First-principles data

crystal	symmetry	case	functional	remark	result
a Si dangling bond (backed by three C) near the interface of SiO2 on the polar faces of 4H-SiC (model 3)	-	0.6 Å into the 4H-SiC from interface 1, the Si face, (0001), of 4H-SiC against SiO2, total charge 0, reaction: Si• + HF → Si-F + H	r2SCAN+rVV10 + transition-state theory with a kT/h prefactor	one path at one site in one model; the released atom ends up bonded, not free; not checked against measurements	common logarithm of the forward rate coefficient in s⁻¹, with zero-point correction, at 125 °C 2.2; common logarithm of the forward rate coefficient in s⁻¹, with zero-point correction, at 400 °C 6.8; base-10 logarithm of the reverse rate constant (s⁻¹) including zero-point energy at 125 °C -32.5; base-10 logarithm of the reverse rate constant (s⁻¹) including zero-point energy at 400 °C -13.7
clean InP(110)	-	surface In atom (bonded to H and 3 P; 0.1 Å below the adsorbate-free surface's top heavy atom) beside the adsorbed product of the step H2 → H* + H* (H2 dissociates at a bond to H), surface coverage 0.68 nm⁻²	PBEsol ΔSCF on r2SCAN+rVV10 geometries	its lab check passed, but had no case like this; its calibration, in a metal, may not carry over; the product may have lower forms	EB(In 3d5/2) (adsorbate-free surface E_vac = 0, calibrated to one experimental line) 448.97 eV
Ni2Si (dinickel silicide)	Pnma	Mg-on-Ni substitution, energetically preferred site among the inequivalent ones	PBEsol on r2SCAN geometries	not checked against measurements	dissolution energy of Mg with elemental bulk Mg and Ni as reference states 1.33 eV
the reaction Ir(C2H4)2(Cp)* → Ir(C2H4)2* + (Cp)* on Ir(111) precovered with 5.6 CO per nm²	-	1.61 nm² cell	RPBE//rev-vdW-DF2	DFT didn't follow the whole path; the reactant is unbound in this method, so this means little	activation energy from the adsorbed reactant 1.36 eV
bare (111)-oriented copper surface	-	C atom (in C2H4; bonded to 2 H and C, and to Cu of the surface; one of 2 alike) of the adsorbed product of the step Et* → CH2=CH2* + H* (earlier: Et is adsorbed alone), surface coverage 1.14 nm⁻²	PBEsol ΔSCF on r2SCAN+rVV10 geometries	not checked against measurements; the product may have lower forms	C 1s CLS (reference: C bonded to 3 H and C in C2H6 gas, adsorbate-free surface WF added) -1.80 eV
RuTi	Pm-3m	Au on Ti's site	PBEsol on r2SCAN geometries	not checked against measurements; may not be converged with the cell's size	dissolution energy of Au with elemental bulk Au and Ti as reference states 2.17 eV
GaN (gallium(III) nitride)	-	Be interstitial neighboring an Al-on-Ga substitution, charge +2, Cs symmetry, local vibrational mode: the highest of 10 found about its light atoms	r2SCAN	further local modes may be missing	harmonic frequency 858 cm-1; harmonic LVM frequency for ¹⁵N instead of ¹⁴N at one nitrogen located 1.67 Å from the defect beryllium 854 cm-1
Zn on Al's site near the interface of amorphous Al2O3 on amorphous InGaZnO4	-	0.0 Å into the amorphous InGaZnO4 from interface 1, at a site bonded to 5 O	HSE06	one site in one model	spin-only total magnetic moment of the supercell, charge state -1 0.00 μB; nearest-neighbor distance of the Zn atom, to O, charge state -1 1.890 Å; partial charge of the zinc atom from intrinsic atomic orbitals, charge state -1 1.55 e
O diffusion along the coincidence interface of Cu(111) with O-terminated α-quartz SiO2(0001)	-	4:1 supercell match, relative rotation 0°, with the strain (2.8% and 2.8%) applied to SiO2	RPBE	the same calculation in r2SCAN missed its lab check; an idealized interface	ΔE_sub of O relative to the most stable O state there 0.13 eV; energy of the O interstitial relative to the lowest-energy O configuration there 0.00 eV
wurtzite beryllia	P63mc	missing Be atom, total magnetization (μB): 3 for q = +1, 2 for q = 0	DD-r2SCAN	-	(0/+) donor level above the valence band 2.29 eV; donor ionization energy (0/+) 9.42 eV
reaction Cl2* → 2 Cl* on Si-terminated C49-TiSi2(021) (axes a < c < b)	-	-	optB88-vdW//rev-vdW-DF2	the same calculation in rev-vdW-DF2 missed its lab check; no saddle, as the path falls straight to the products; a reactant or product has no intact minimum	maximum energy along the proposed reaction path, relative to the gas-phase reactant -0.29 eV
the reaction MoO2F2* → MoO2F* + F* on Mo(110) precovered with 10.7 Si per nm²	-	1.12 nm² cell	rev-vdW-DF2	this method missed its lab check on clean surfaces' barriers; no saddle, as the path falls straight to the products	maximum energy along the proposed reaction path, relative to the gas-phase reactant -2.12 eV